formula  symmetry  case  theory  volume [Å³ per atom]
Zn3CdS2Se2  No. 156  -  LAK  23.6
YAgSSe  Cmm2  -  PBEsol  22.2
SnLa2BaO6  No. 146  -  PBEsol+D3(BJ)  16.4
Cu2KRbO2  No. 38  -  MACE-MPA-0 (machine-learned potential)  23.3
Cr7Ge  No. 200  -0.5% equibiaxial strain in (001)  PET-OMat-S (machine-learned potential)  11.8
PtPd  I41/amd  -  AM05  14.6
Sr2ZnTe2F2  P-4m2  -  r2SCAN  24.0
FeInAl2  I4/mmm  -  SevenNet-0 (machine-learned potential)  15.8
ZnHgSe2  No. 33  -  r2SCAN  25.9
PbK2Se2O8  No. 166  -  r2SCAN+rVV10  14.9
RuZr3  No. 71  -  r2SCAN+D3(BJ)+SOC  19.7
InAg2Ca  No. 225  -  vdW-DF-cx  20.8
SnCu4GeS6  No. 8  +3% equibiaxial strain in (100)  AM05  19.8
Si5Ge  P3m1  -  r2SCAN  20.5
ZnCuAgSiTe4  No. 82  -  r2SCAN  28.2
InZnRh2V2  No. 99  -  HSE06  15.3